When W2MoO9 (space group P-3m1) (+2.4% biaxial strain in the (0001) plane) is calculated with DFT-LDA (remark: doubtful: the gap is so narrow that the bands may be crossed or inverted), the calculated E$_g$ (direct) is 0.290 eV. When Na$_2$TaBiO$_6$ (space group P4/mmm) is calculated with MACE-MPA-0 (machine-learned potential) (remark: without LO-TO splitting), the highest phonon wavenumber at q = 0 (without LO–TO splitting) is 783 cm⁻¹.